- the reaction CH3CH2C(C)O* → CH3CHC(C)O* + H* on Ru(10-15): rev-vdW-DF2 C-H bond length in the transition state (breaking bond) 1.48 Å, abs(ν_imag) at the TS, rigid slab 813 cm-1, net QTAIM charge on the adsorbate in the transition state -0.99 e, ΔZPE‡ (forward) -0.15 eV